Computed values

B2GP-PLYP-D3(BJ)//ωB97X-D3(BJ) predicts that the gas-phase dissociative ionization e⁻ + InCl(OMe) → In(OMe)⁺ + Cl + 2 e⁻ (remark: not checked against measurements) has a thermodynamic energy threshold E_thr at 0 K of 10.25 eV.

CCSD(T)//ωB97X-D3(BJ) predicts that gas-phase TeH⁺ production via e⁻ + TeH(CF₃) → TeH⁺ + CF₃ + 2e⁻ (remark: not checked against measurements) has a thermodynamic energy threshold E_thr at 0 K of 11.15 eV.

r2SCAN-D4//ωB97X-D3(BJ) predicts that the gas-phase ion-pair formation e⁻ + InH(OEt) → InH⁻ + OEt⁺ (rearranged) + e⁻ (remark: not checked against measurements) has a thermodynamic energy threshold E_thr at 0 K of 7.85 eV.

B2GP-PLYP-D3(BJ)//ωB97X-D3(BJ) predicts that the gas-phase dissociative electron attachment e⁻ + SnMe3(OCH2CF3) → SnMe3 + OCH2CF3⁻ (remark: not checked against measurements) has a thermodynamic energy threshold E_thr at 0 K of 1.32 eV.

ωB97M-V//ωB97X-D3(BJ) gives the gas-phase dissociative electron attachment e⁻ + SbH2(NMe2) → SbH(NMe2)⁻ + H (remark: not checked against measurements) a thermodynamic energy threshold E_thr at 0 K of 1.49 eV.

B2GP-PLYP-D3(BJ)//ωB97X-D3(BJ) gives the gas-phase dissociative electron attachment e⁻ + HOF → OH + F⁻ (remark: not checked against measurements) a thermodynamic energy threshold E_thr at 0 K of -1.50 eV.

B2GP-PLYP-D3(BJ)//ωB97X-D3(BJ) predicts that the gas-phase dissociative electron attachment e⁻ + GeCl3(dmp) → GeCl3 + dmp⁻ (dmp: 3-dimethylaminopropyl) (remark: not checked against measurements) has a thermodynamic energy threshold E_thr at 0 K of 3.51 eV.

ωB97M-V//ωB97X-D3(BJ) predicts that the gas-phase dissociative ionization e⁻ + BMe2(NMe2) → BMe(NMe2) + CH3⁺ + 2 e⁻ (remark: not checked against measurements) has a thermodynamic energy threshold E_thr at 0 K of 14.15 eV.